compound  space group  system  method  remark  result
CdTe  F-43m  in tension along [110], other stresses relaxed  r²SCAN  -  transverse strain along [001] at 1% tensile strain -0.7 %; transverse strain along [001] at 2.5% tensile strain -1.7 %; transverse strain along [001] at 5% tensile strain -3.5 %; transverse strain along [001] at 7.5% tensile strain -5.5 %; transverse strain along [001] at 10% tensile strain -7.6 %; transverse strain along [001] at 12.5% tensile strain -9.8 %
aluminum nitride  P63mc, #186  ordered alloy formed by replacing 1 out of every 4 Al atoms with Ga, wurtzite structure, neutral Al3GaN4 cell of symmetry P3m1, Ga fills whole (0001) planes, in tension along [0001], other stresses relaxed  r²SCAN  -  transverse strain along [2-1-10] at 15% tensile strain -1.2 %; transverse strain along [2-1-10] at 16.2% tensile strain -1.2 %; transverse strain along [2-1-10] at 17.5% tensile strain -1.1 %
LiTaO3  R3c  LiNbO3-type structure, in compression along [0001], other stresses relaxed  r²SCAN  past the first instability in r2SCAN  lateral strain ε_lat parallel to [2-1-10] at 26% axial shortening 6.1 %; lateral strain ε_lat parallel to [2-1-10] at 28% axial shortening 5.8 %; lateral strain ε_lat parallel to [2-1-10] at 28.5% axial shortening 5.7 %; lateral strain ε_lat parallel to [2-1-10] at 29% axial shortening 5.7 %; lateral strain ε_lat parallel to [2-1-10] at 29.5% axial shortening 5.6 %; lateral strain ε_lat parallel to [2-1-10] at 30% axial shortening 5.6 %
tungsten  Im-3m, #229  in compression along [111], other stresses relaxed  r²SCAN  -  lateral strain ε_lat parallel to [1-10] at 0.8% axial shortening 0.2 %; lateral strain ε_lat parallel to [1-10] at 2% axial shortening 0.6 %; lateral strain ε_lat parallel to [1-10] at 4% axial shortening 1.2 %; lateral strain ε_lat parallel to [1-10] at 6% axial shortening 1.8 %; lateral strain ε_lat parallel to [1-10] at 8% axial shortening 2.3 %; lateral strain ε_lat parallel to [1-10] at 10% axial shortening 2.9 %
ruthenium aluminide  Pm-3m, #221  in compression along [100], other stresses relaxed  r²SCAN  -  lateral strain normal to both the load axis and [010] at 0.8% axial compression 0.3 %; lateral strain normal to both the load axis and [010] at 2% axial compression 0.6 %; lateral strain normal to both the load axis and [010] at 4% axial compression 1.3 %; lateral strain normal to both the load axis and [010] at 6% axial compression 2.0 %; lateral strain normal to both the load axis and [010] at 8% axial compression 2.7 %; lateral strain normal to both the load axis and [010] at 10% axial compression 3.4 %
TiN  Fm-3m  under a constant hydrostatic pressure of 4 GPa, in tension along [100], other stresses relaxed, stress and strain counted from the hydrostatic state  r²SCAN  -  transverse strain along [010] at 1% tensile strain -0.2 %; transverse strain along [010] at 2.5% tensile strain -0.4 %; transverse strain along [010] at 5% tensile strain -0.8 %; transverse strain along [010] at 7.5% tensile strain -1.1 %